DFT results

compound & symmetry & method & optical reflectivity R at 450 nm [%] & optical reflectivity R at 550 nm [%] & optical reflectivity R at 633 nm [%] & optical reflectivity R at 650 nm [%] \\
\hline
BaZn$_4$Sn$_{12}$ & Im$\bar{3}$, no. 204 & r2SCAN & 70 & 68 & 68 & 68 \\
U$_4$C$_2$N & R$\bar{3}$m, no. 166 & r2SCAN & 47 & 47 & 46 & 45 \\
TiZn & P4/mmm & r2SCAN & 51 & 50 & 52 & 52 \\
Ni$_2$Si (dinickel silicide) & Cmcm, no. 63 & r2SCAN & 47 & 55 & 61 & 61 \\